Simulation summary

The recoil ejection of Mg from the surface of clean MgO(100) after replacing O with 2 Cl at 0.7 nm⁻² (one trajectory following a 12.66 eV push of Mg directly away from the surface along its normal, 4 Mg-O and 1 Mg-Cl bonds holding it, 2.45 Å beneath the uppermost atom, 1.41 nm² cell at 0 K) was studied in r2SCAN molecular dynamics, where its displacement of Mg along the outward surface normal after 5.43 fs equals 0.54 angstrom, its displacement of Mg along the outward surface normal after 11.16 fs equals 1.08 angstrom, its displacement of Mg along the outward surface normal after 16.38 fs equals 1.52 angstrom, its displacement of Mg along the outward surface normal after 23.49 fs equals 2.05 angstrom, its displacement of Mg along the outward surface normal after 32.1 fs equals 2.58 angstrom and its displacement of Mg along the outward surface normal after 40.68 fs equals 3.01 angstrom.